Computed values

Task: estimate the r²SCANh result for tugarinovite (molybdenum dioxide).
Answer: density 6.47 g/cm³ and energy above competing phases -96 meV/atom
In the lab, it shows a density of 6.5 g/cm³ (monoclinic (distorted rutile)).